Calculated properties

| Formula | Space group | Case | Functional | Remark | Ionization energy [eV] | lab value |
|---|---|---|---|---|---|---|
| Ta$_2$Se$_3$ | P2$_1$/m, No. 11 | (110) slab, 5.9 Å thick | r2SCAN | - | 4.45 | - |
| MgCdHg2Te4 | R3m | (11-20) surface, 11.5 Å film | HSE12 | - | 5.73 | - |
| CaHgI₂ | R3̄m | (112̄0)-oriented surface, thickness t = 19.7 Å | PBEsol | - | 5.41 | - |
| TeSe$_2$ | R-3m, No. 166 | 2D sheet, N = 2 layers | LDA | - | 5.59 | - |
| HgZn$_2$Te$_3$ | I-4m2, No. 119 | (100) slab, 8.8 Å thick | HSE06 | - | 5.52 | - |
| In$_5$P$_2$As$_2$Sb | Cm, No. 8 | (010) slab, 8.6 Å thick | HISS | - | 5.59 | - |
| KHSe$_3$ | P-1, No. 2 | (001) slab, 18.9 Å thick | HSEsol | - | 5.43 | - |
| GaBN$_2$ | P3m1, No. 156 | (11-20) slab, 7.2 Å thick | AM05 | - | 5.10 | - |
| GaP | P42/mnm | (001) surface, 7.7 Å film | LDA | - | 5.72 | GaP (F-43m): ionisation energy 5.86 eV |
| CdZn4S2Te3 | Cm | (010) surface, 6.2 Å film | HSE06 | - | 6.05 | - |
| PbSe | P63/mmc | (11-20) surface, 4.2 Å film | BLYP | - | 4.60 | - |
| AgCuAl$_2$Te$_4$ | I-42m, No. 121 | (100) slab, 9.1 Å thick | PBEsol | - | 4.98 | - |
| LaBiO2Te | I4mm | (100) surface, 8.1 Å film | r2SCAN | - | 4.03 | - |
| La$_2$O$_3$ | R-3c, No. 167 | (0001) slab, 10.3 Å thick | PBEsol+D3(BJ) | - | 2.81 | - |
| Sn$_4$GeS$_5$Se$_5$ | Cm, No. 8 | 2D sheet, N = 2 layers | LDA | doubtful | 6.44 | - |
| CsCu$_5$Se$_3$ | Pmma, No. 51 | (100) slab, 14.9 Å thick | HSE06 | - | 4.72 | - |
| ScCuSe$_2$ | - | (110) slab, ca. 11 Å thick, in the ordered crystal's own setting | PBEsol | - | 5.14 | - |
| KLiO | Cmce, No. 64 | (010) slab, 9.5 Å thick | GAM | - | 3.91 | - |
| MnSn$_4$Te$_5$ | I4, No. 79 | (110) slab, 6.9 Å thick | r2SCAN+rVV10 | not the ground state | 4.48 | - |
| rocksalt NaCl | - | (001) slab, 14.0 Å thick | r2SCAN | - | 7.04 | NaCl (Fm-3m): ionisation energy 8.54 eV (photoelectric threshold) |
| perovskite YGaO$_3$ | - | (001) slab, 10.5 Å thick | GAM | - | 5.99 | - |
| Hg$_2$ZnSeTe$_2$ | Cm, No. 8 | (010) slab, 4.4 Å thick | PBEsol | - | 5.24 | - |
| GaAl2As3 | Pmn21 | (100) surface, 12.1 Å film | mTASK | - | 5.53 | - |
| MgZnSi$_2$O$_6$ | C2/c, No. 15 | (001) slab, 9.9 Å thick | HSE12 | - | 7.96 | - |